At the rev-vdW-DF2 level, AlH2I* on Al/Ni-terminated NiAl(110) (remark: this method missed its lab check on binding energies) shows an adsorption free energy in the harmonic approximation at 200 °C and 10 Pa of -0.74 eV, an adsorption free energy in the harmonic approximation at 300 °C and 10 Pa of -0.47 eV and an adsorption free energy in the harmonic approximation at 400 °C and 10 Pa of -0.21 eV.
According to transition-state theory on RPBE with r2SCAN+rVV10's prefactor, an isolated Cu adatom on Mo(110) with 25% Pb in the top layer (remark: not checked against measurements; the added element's arrangement is assumed) has a per-path rate constant for hopping in the lowest-barrier direction at 25 °C of 220 s⁻¹, a per-path rate constant for hopping in the lowest-barrier direction at 100 °C of 29000 s⁻¹, a per-path rate constant for hopping in the lowest-barrier direction at 250 °C of 7.3e+06 s⁻¹ and a per-path rate constant for hopping in the lowest-barrier direction at 400 °C of 1.6e+08 s⁻¹.
At the r2SCAN+rVV10 level, a surface Ru atom (bonded to 9 Ru, and to O and Al of the adsorbate; level with the adsorbate-free surface's top heavy atom) beside intact adsorbed AlMe2(OiPr) on bare (0001)-oriented ruthenium surface (adsorbed at a surface density of 0.99 × 10¹⁴ per cm²) (remark: at best metastable, as a reacted form is lower) shows a d_min(Ru–Ru) of 2.58 Å, a largest bonded Ru–Ru distance of 2.85 Å, a ruthenium–oxygen bond distance to the adsorbate of 2.19 Å and a ruthenium–aluminum bond distance to the adsorbate of 2.62 Å.
According to scalar-relativistic PBE0, a pair of neutral Li and Tl atoms in vacuum (lowest-energy electronic solution found, vs. two non-interacting atoms) (remark: not checked against measurements; lacks spin-orbit coupling, which matters here) has a potential energy of interaction with the atoms 0.7 Å apart of 150.4 eV, a potential energy of interaction with the atoms 0.8 Å apart of 95.69 eV, a potential energy of interaction with the atoms 0.9 Å apart of 61.70 eV, a potential energy of interaction with the atoms 1 Å apart of 40.38 eV, a potential energy of interaction with the atoms 1.1 Å apart of 26.91 eV and a potential energy of interaction with the atoms 1.2 Å apart of 18.23 eV.
According to rev-vdW-DF2//r2SCAN+rVV10, the reaction GeH3C4H9(g) → GeH2C4H9* + H* (dissociative adsorption) at the two atoms of one dimer (bare Si and bare Si) on Cl-terminated Si(001)-(2×1) except at the reaction site (2.36 nm² surface cell) (remark: not checked against measurements) has an adsorption energy before reaction, E(adsorbed) − E(separated) of -1.02 eV, a ΔE_rxn from the separated reactants to the product of -2.20 eV and a best-site reaction energy, separated reactants to product (best of the sites found) of -2.60 eV.
At the transition-state theory on ωB97M(2)//PBE0-D3(BJ) level, the gas-phase reaction AlMe2(OMe) → AlHMe2 + HCHO (remark: not checked against measurements; the saddle lies below the separated products) shows a decadic logarithm of k∞ in s⁻¹ at a temperature of 200 °C of -8.4, a decadic logarithm of k∞ in s⁻¹ at a temperature of 300 °C of -4.7 and a decadic logarithm of k∞ in s⁻¹ at a temperature of 400 °C of -2.0.
According to harmonic transition-state theory on rev-vdW-DF2, CH3N(CH3)CH2C(CH3)(O)O* → CH3N(CH3)CH2C(CH3)O* + O* on Cu(111) (remark: this method missed its lab check on barriers; a lower minimum than the products' lies just after the saddle) has a lg(k_rev/s⁻¹) at 300 °C, site-normalised, unit coverages of 12.3.
At the DFT-r2SCAN level, a Zn atom (bonded to 4 O; 2.68 Å from the defect) at interstitial H (charge +1; as a hydroxyl; nearest metals Zn at 2.2 Å, Ga at 2.4 Å, Zn at 2.6 Å, Zn at 2.7 Å and In at 2.7 Å) in a-InGaZnO4 model prepared by cooling at 270 K/ps (remark: not checked against measurements; a learned potential made the glass; without the cell's charged background, about 0.2 eV higher per unit of positive charge; with the core hole its sign may differ) shows a Zn 1s BE shift (initial state only) vs. mean Zn BE of the defect-free film of 0.16 eV and a ΔE_B(Zn 1s, initial state) with respect to the same site in the defect-free cell of 0.10 eV.
At the r2SCAN on r2SCAN+rVV10 geometries level, an N atom (in C2H8N, which has no bond to the surface; bonded to 2 H and 2 C; donating 2 H bonds to O) of reacted HNMe2 (turned into C2H8N (with H from the slab, with no bond to the surface)) on TiN(111), with a full layer of O in the places of the next N, and H on one O in three (coverage 1.08 per nm²) (remark: an idealized termination; other products may be lower; the hole is probably overscreened in this small cell; a charge-transfer final state, so the main line may lie higher) shows a final-state partial charge on N from Bader analysis, including the charge of the core hole of -1.24 e and a screening electrons gained by the adsorbate with the core hole (Bader count, which overstates charge transfer) of 0.47.
According to r2SCAN+rVV10, the band of the Si-O stretch of OH bonded to Hf and Si (mixed with the motion of the slab's own bonds; one mode per cell) at the reacting site after the step O-H* + HfBr4 → O-HfBr3* + HBr on α-cristobalite SiO2(101) with 4.9 single silanols per nm² (1.6 nm² cell) (remark: the product may have lower forms; less sure, as it couples to atoms that were held) has a participation of the named motion in the band of 65 %.
According to r2SCAN+rVV10, an O atom (in CO2; bonded to C, and to Si of the surface) of reacted CO2 (inserted into a surface Ge-Si bond) on Si0.5Ge0.5(100) with all dimers as OH–Si–Ge–H, alternating in orientation along the row (adsorbed at a surface density of 0.82 × 10¹⁴ per cm²) (remark: one random arrangement of the alloy; other products may be lower) has an O–C bond length of 1.35 Å, an O–Si bond length to the surface of 1.68 Å and a z − z(top heavy atom of the adsorbate-free surface) of -0.4 Å.
According to ωB97M-V//ωB97X-D3(BJ), gaseous Ru(OMe)⁻ (quintet, anion of: methoxoruthenium) (remark: the triplet is spin-contaminated, so the true gap may differ much; a ground state's spin is unsure) has an E(triplet) − E(quintet) of 0.10 eV.
At the ωB97M-V//r2SCAN+rVV10 level, H2Se on hydroxylated monoclinic HfO2(-111) with 2.3 terminal and 2.3 bridging OH per nm² (adsorbed as the whole molecule, 0.76 per square nanometre) (remark: not checked against measurements; at best metastable, as a reacted form is lower in r2SCAN+rVV10) shows an adsorbate binding energy E_b (more negative = stronger binding) of -0.75 eV.
According to DFT-r2SCAN, an H on metal at interstitial H (charge -1) in a-Ga-Zn-O (cation ratio Ga:Zn = 5:1) (remark: such values missed their lab check, which had only other elements; a learned potential made the glass; some sites include a lasting rearrangement of the glass; most sites probably have a lower form) has a mean abs(C_Q) for ²H over 8 sites of 0.073 MHz, a smallest ²H NMR quadrupolar coupling magnitude C_Q in a set of 8 sites of 0.038 MHz, a maximum magnitude of the ²H quadrupolar coupling constant C_Q over 8 sites of 0.115 MHz and a 1σ dispersion in the magnitude of C_Q (e²qQ/h) for ²H over 8 sites of 0.023 MHz.
At the rev-vdW-DF2 level, the reaction cyclo[C(CHCH2)CCHCHCH]* → cyclo[C(CH)CCHCHCH]* + CH2* on Si-terminated IrSi(011) (axes b < a < c) (remark: this method missed its lab check) shows an activation energy from the adsorbed reactant of 1.42 eV.
At the DFT-r2SCAN level, Sc-doped wurtzite GaN with Sc on 33.3% of cation sites ((0001) film, -3% biaxial strain, one Ga32Sc16N48 SQS, lowest-barrier unconstrained switching path found, 48 f.u.) (remark: not checked against measurements) shows a polarisation switching barrier of 86.7 meV per formula unit.
At the DFT-HSE06 level, Si_Hf in hafnium(IV) silicate (space group I41/amd) (charge -1, spin 1/2, about C1 symmetry, nucleus: O with 1 Si at 1.61 Å and 1 Hf at 2.02 Å, 2.52 Å from the atom with the most spin) shows an a_iso(¹⁷O) of -21.4 MHz, a ¹⁷O anisotropic HFCC A_aniso (A∥ = A_iso + 2A_aniso) of -4.70 MHz, a ¹⁷O nuclear quadrupole coupling e²Qq/h of -3.39 MHz, an asymmetry parameter η of 0.33, a Voronoi atomic spin population ρ of 0.035 electrons and a N_s↑ − N_s↓ in the atom's PAW sphere of 0.002 electrons.
At the r2SCAN+rVV10 level, the reaction H* + H* → H2(g) (recombinative desorption) at the two atoms of one dimer (Si-H and Si-H) on otherwise clean Si(001)-2×1 with one Sn atom occupying the closest equivalent top site that is not bonded to the site (2.36 nm² surface cell) (remark: not checked against measurements) shows a reaction energy ΔE_r to the isolated products of 2.03 eV, a ΔE_rxn (adsorbed products, before desorption) of 1.97 eV and a product desorption energy of 0.06 eV.
According to r2SCAN with semicore states, an O atom (bonded to 2 In and 1 Zn at 1.92 to 2.06 Å) in In-Ga-Zn oxide (amorphous, 4:1:1 metal atomic ratio) (quenched sample no. 2, free of defects) (remark: such values missed their lab check; a learned potential made the glass) has an electric quadrupole coupling constant C_Q of the O-17 nucleus of 4.58 MHz.
According to DFT-HSE06, a nearest-neighbor v_Ga–H_i pair in hexagonal gallium mononitride (charge +1, spin 3/2, about Cs symmetry, nucleus: H with 1 N at 1.02 Å, part of the defect, 2.7 Å from the atom with the most spin) (remark: a state with opposed spins is lower; the ground state is unsure) has an isotropic ¹H HFCC a_iso of 0.08 MHz, an axial component b of the ¹H hyperfine tensor (with A∥ = a + 2b) of 1.64 MHz, a Voronoi atomic spin population ρ of 0.040 electrons and a p-orbital spin population in the atom's PAW sphere of 0.001 electrons.
According to DFT-r2SCAN, a Ga atom (bonded to 5 O; 3.63 Å from the defect) at interstitial H (charge -1; as H on metal; nearest metals Zn at 1.6 Å, In at 2.3 Å, In at 2.6 Å, Ga at 3.4 Å and In at 3.6 Å) in In-Ga-Zn oxide (amorphous, 2:2:1 metal atomic ratio) (remark: such values missed their lab check; a learned potential made the glass; usually not the lowest form at this charge) has a ⁷¹Ga quadrupole coupling constant (C_Q) of -12.8 MHz and an electric field gradient asymmetry parameter of 0.49.
According to DFT-r2SCAN, a nearest-neighbor v_O–H_i pair in cubic scandium sesquioxide (space group Ia-3) (global-minimum configuration found for each charge state) (remark: not checked against measurements) has a relaxation volume (charge state -1, electron reservoir at the VBM) of 2.9 Å^3, a relaxation volume at charge -1, Fermi level at the bottom of the conduction band of 1.6 Å^3, a lowest (most negative or least positive) strain derivative of the formation energy among defect orientations, (001) biaxial tension, charge state -1, Fermi level at the valence band maximum of -64 meV/%, a maximum dE_f/dε over defect orientations for biaxial tensile strain in the (001) plane, q = -1, E_F at the VBM of -8 meV/%, a strain sensitivity of the defect formation energy under [110] uniaxial tensile stress, signed minimum over orientations (q = -1, Fermi level at VBM) of -39 meV/% and a max. dE_f/dε over orientations (uniaxial stress ∥ [110], tensile ε > 0, q = -1, E_F = E_VBM) of -2 meV/%.
At the rev-vdW-DF2 level, the decomposition of adsorbed Rh(CH3C(O)CC(CH3)O)(CO)2 to adsorbed Rh(CO)2 and CH3C(O)CC(CH3)O species on the Al/Rh-terminated (110) surface of RhAl (remark: this method missed its lab check) shows an activation energy from the adsorbed reactant of 0.06 eV.
According to ωB97X-D3(BJ), Ga(C2H5)3 + N2H4 → Ga(NH2NH)(C2H5)2 + C2H6 (gas-phase protonolysis) has a ΔS of reaction at 1 bar and 298 K of -11.5 J/(mol K) and a change in zero-point energy on reaction of 1.3 kJ mol⁻¹.